{"compound": "Sr6SeTe5", "space_group": "C2/m", "method": "DFT-PBEsol", "transverse wave speed c_T in a polycrystalline solid [km s⁻¹]": 2.154, "Debye temperature Θ_D from the average sound velocity [K]": 217.6}
{"compound": "Cd2Zn6SeS5Te2", "space_group": "Cm", "method": "Stillinger-Weber (force field)", "transverse wave speed c_T in a polycrystalline solid [km s⁻¹]": 2.636, "Debye temperature Θ_D from the average sound velocity [K]": 305.8}